Calculated properties

At the rev-vdW-DF2 level, an ordered monolayer of the amine C8H19N (R-NH2 → RNH2*, R = octyl) on pristine (001) facet of monoclinic-phase HfO2 (3.79 × 10¹⁴ molecules/cm², 1 per cell) (remark: this kind of calculation missed its lab check; such changes were mostly too negative) shows a vacuum level shift ΔE_vac on coating, excluding band bending of -2.50 eV.
According to rev-vdW-DF2, an ordered monolayer of the alkyne C6H10 (R-C≡CH → RCC* + ½ H2, R = butyl) on clean Cu(100) single-crystal surface (4.51 × 10¹⁴ molecules/cm², 2 per cell) (remark: this kind of calculation missed its lab check; such changes were mostly too negative) has a work function difference (coated minus uncoated) of -1.73 eV.
At the optB88-vdW on rev-vdW-DF2 geometries level, an ordered monolayer of the alcohol C18H38O (R-OH → RO* + H*, R = octadecyl, H* on a surface anion) on bare (0001)-oriented α-Al2O3 substrate (2.56 × 10¹⁴ molecules/cm², 1 per cell) (remark: this kind of calculation missed its lab check; such changes were mostly too negative) shows a vacuum level shift ΔE_vac on coating, excluding band bending of 0.33 eV.
According to rev-vdW-DF2, an ordered monolayer of the thiol C8H18S (R-SH → RS* + ½ H2, R = octyl) on clean Mo(110) single-crystal surface (4.77 × 10¹⁴ molecules/cm², 1 per cell) (remark: this kind of calculation missed its lab check; such changes were mostly too negative) has a work function difference (coated minus uncoated) of -2.07 eV.
According to rev-vdW-DF2, an ordered monolayer of the alkyne C12H5F17 (R-C≡CH → RCC* + ½ H2, R = 1H,1H,2H,2H-perfluorodecyl) on bare W(110) (2.83 molecules per nm², 1 per cell) (remark: this kind of calculation missed its lab check; such changes were mostly too negative) has a work function difference (coated minus uncoated) of 0.34 eV.